Computed values

Ti2WMoC4 (C2/m) by SevenNet-l3i5 (machine-learned potential) → lowest optical phonon at the zone centre (negative if imaginary) 93.57 cm⁻¹
tin mercury sulfide Sn₂HgS₃ (I4/mmm, No. 139), (100) face, t_film = 5.9 Å by PBEsol → density of states within about 0.2 eV of the Fermi level 0.375 states/eV per atom
silver gold sulfide AgAuS₂ (P-1, No. 2) by HSE06 → computed widest gap near the Fermi level 0.627 eV, computed gap between filled and empty levels 0.627 eV
hafnium zinc nitride Hf₃Zn₃N (Fd-3m, No. 227), substitutional Sr on the Hf site (SrHf), sublattice concentration 1/12 by optB88-vdW (remark: doubtful: it includes the strain energy of another functional's geometry) → substitution energy 2.16 eV
intermetallic Ti₃CuAl₂ (001) (P2/m, No. 10), t_film = 13.7 Å by PBEsol → density of states within about 0.2 eV of the Fermi level 1.153 states/eV per atom
BC₃Ni₈ (P422, No. 89) by LDA (remark: doubtful: it includes the strain energy of another functional's geometry) → formation energy 0.22 eV per atom
copper molybdenum chloride Cu₂MoCl₆, neutral missing Cu atom (VCu) in a sheet, 36-site supercell, all Δμ = 0 relative to the elemental phases by r2SCAN → formation energy 0.53 eV
BaMnO₈S₂ (P321, No. 150), neutral native O interstitial (Oᵢ), 36-site supercell, all Δμ = 0 relative to the elemental phases by PBEsol → formation energy 1.98 eV